First-principles data

With ωB97M-V with measured sublimation enthalpies and rev-vdW-DF2's formation energy of the solid, we obtain for the reaction Mo(C6H6)2(g) + 3 SiH2Cl2(g) → MoSi2(s) + 2 C6H6(g) + SiCl2(g) + H2(g) + 4 HCl(g) (remark: this method missed its lab check) a ΔH_298K for the reaction of 0.78 eV.
With ωB97M(2) with measured sublimation enthalpies and rev-vdW-DF2's formation energy of the solid, we obtain for the reaction Ni(iPr-dad)2(g) + 2 SiH2I2(g) → NiSi2(s) + 2 iPr-dad(g) + 2 H2(g) + 2 I2(g) (iPr-dad: 1,4-diisopropyl-1,4-diazabutadiene) (remark: the same calculation in ωB97M-V missed its lab check) a ΔH_298K for the reaction of 2.12 eV.
Calculations on the reaction 5 Ti(CH3)Cl3(g) + 27 SiHCl3(g) → Ti5Si3(s) + 24 SiCl4(g) + 11 H2(g) + 5 CH4(g) with ωB97M(2) with measured sublimation enthalpies and rev-vdW-DF2's formation energy of the solid (remark: the same calculation in ωB97M-V missed its lab check) yield a ΔH_298K for the reaction of -5.59 eV.
Calculations on the reaction Ti(CH3CH(CH3)O)4(g) + Al(C2H5)3(g) → TiAl(s) + 15/4 CH3CH(CH3)OH(g) + 1/4 CH3CHCH2(g) + 23/8 C2H4(g) + 1/4 CO(g) with ωB97M-V with measured sublimation enthalpies and rev-vdW-DF2's formation energy of the solid (remark: this method missed its lab check) yield a ΔH_298K for the reaction of 5.70 eV.